Calculated properties

Formula & Symmetry & Case & Method & Calculated smallest direct gap [eV] \\
\hline
BaLaAgS3 & P2_1/m, monoclinic & (010) slab, 8.5 Å thick film & HSE06 & 2.880 \\